Calculated properties

Hf2SSe2Te, nanosheet by GGA-PBE (remark: doubtful) → WF 5.02 eV
TeMoO6, sheet by GGA-PBEsol (remark: doubtful) → WF 7.92 eV
C, sheet by GGA-PBE (remark: doubtful) → WF 4.29 eV
Nb2S3Se, nanosheet by GGA-PBE (remark: doubtful) → WF 5.97 eV
HfZrBi2ICl, nanosheet by rev-vdW-DF2 → WF 4.54 eV
ZrTiTe4, nanosheet by DFT-LDA → WF 5.12 eV
MnFeBr4, nanosheet, +1% uniaxial strain in its plane, at right angles to a shortest lattice vector by r²SCAN (remark: doubtful: the run may have ended in a false, metastable or unconverged electronic or spin state) → WF 5.16 eV
NbSSe, sheet by GGA-PBEsol (remark: doubtful) → WF 5.68 eV